{"compound": "cubic Hf₆AuSn", "space_group": "Pm-3, No. 200", "method": "PBEsol", "highest Γ-point phonon frequency of the simulation cell [cm-1]": 217.9, "ν_VRH": 0.264, "longitudinal acoustic velocity (polycrystalline average) [km s⁻¹]": 3.976, "transverse acoustic velocity vT in polycrystalline form [km s⁻¹]": 2.250, "Debye temperature from elastic wave velocities [K]": 273.4}